With RPBE ΔSCF on r2SCAN+rVV10 geometries, we obtain for a surface Ta atom (bonded to 5 N, and to F of the adsorbate; 0.5 Å below the adsorbate-free surface's top heavy atom) beside reacted CF (split into C (on N and Ta) and F (on Ta)) on TaN(100) (cubic, clean, distorted) (at a coverage of 0.65/nm²) (remark: its lab check passed, but had no case like this; the thin slab distorts; the surface is metastable, as it has a lower form; the slab is probably too thin, so it may be 0.4 eV off; other products may be lower) an E_B(Ta 4f7/2) − E_B(substrate Ta 4f7/2) of 0.28 eV.